r²SCAN+rVV10 gives AsTeI (No. 31) a computed band gap of 0.5 eV.
PBEsol predicts that PdBiTe (No. 156) has a logarithmic mean energy of the phonons that couple of 6.6 meV, a London penetration depth without defects of 44 nm, a coherence length without defects of 283 nm, a spread of the superconducting gap over the Fermi surface of 53 % and a product of λ and the phonons' mean square energy of 66 meV².